Calculated properties

Al$_4$GaInSe$_6$ (space group Cm), shear strain of +2.25% between the [010] and [001] directions | BLYP+D3 | electron band mass 0.32 m0
SbSeI (space group P63mc) | MS1 | electron band mass 5.86 m0